Computed values

[HSE06] Ti2TaRh3 (space group P4/mmm), (110) surface, 8.2 Å film (remark: doubtful: it includes the strain energy of another functional's geometry): surface formation energy = 2.21 J/m2
[MS1] La2GeS5 (space group Pbam) (remark: doubtful: it includes the strain energy of another functional's geometry): ΔHf = -1.51 eV per atom
[PET-OMAD-S (machine-learned potential)] WS3 (space group Pm-3m): bulk modulus B0 = 100 GPa
[r²SCAN] TaNbV2O6 (space group R3), W-on-vanadium substitution (W_V) (site 1 of 2), 1 out of 8: mean density of states in a window of roughly ±0.4 eV centred on EF = 0.295 states/eV per atom, spin polarisation in the vicinity of the Fermi level = -10.16 %, total magnetic moment per cell = 15 Bohr magnetons, maximum local spin moment = 2.166 Bohr magnetons
[r²SCAN] CrB-type YGe (space group Cmcm), (110) surface plane, 11.8 Å thick layer: workfunction = 2.33 eV
[PBEsol] Cd2Zn2SeTe3 (space group C2), Sb-on-Te substitution (Sb_Te) (site 1 of 2), 1 out of 12: energy of substitution = 1.58 eV
[PET-MAD-S 1.6 (machine-learned potential)] Ta2NbV3N6 (space group P-6), neutral Nb-on-Ta antisite (Nb_Ta) (site 1 of 2), 36-atom cell, μi = μi(pure element): defect formation energy = 0.19 eV
[HSE06] K4BeP2 (space group R-3m), (11-20) surface plane, 8.3 Å thick layer: average nearest-neighbor distance = 2.661 angstrom, vertical distance between the film's topmost and bottommost nuclei = 5.637 angstrom, separation of the closest pair of atoms = 1.986 angstrom